Simulation summary

compound & space group & system & method & remark & log10 permeability in atoms/(m·s) at 100 °C & log10 permeability in atoms/(m·s) at 400 °C & log10 permeability in atoms/(m·s) at 800 °C \\
\hline
Ru-Ti compound RuTi & Pm$\bar{3}$m, No. 221 & O$_\text{i}$ diffusion, P_H$_{2}$O = P_H$_{2}$ = 1 bar, hypothetical dilute solution with compound formation suppressed & r2SCAN + harmonic transition-state theory & not checked against measurements & -14.4 & 1.3 & 8.7 \\